crystal  system  method  remark  orders of magnitude by which uptake on W(110) is faster than on Si₃N₄ at 150 °C  orders of magnitude by which uptake on W(110) is faster than on Si₃N₄ at 250 °C  orders of magnitude by which uptake on W(110) is faster than on Si₃N₄ at 350 °C
bare W(110) versus amorphous Si3N4 with 4.3 NH2 and 4.3 NH per nm²  initial uptake of (cyclopentadienyl)trimethoxohafnium after the inhibitor aniline (100 Pa; a layer with a one-molecule gap in each cell wherever it stays), precursor at 10 Pa  transition-state theory on r²SCAN+rVV10 (no better than guessing on published processes)  this method missed its lab check on sticking probabilities; first steps on ideal surfaces, not a film's selectivity; one patch of a glass that a learned potential made; the slab has a lower form; this approach missed its lab check on selectivity; uptake on W(110) may be too high  3.4  3.9  4.6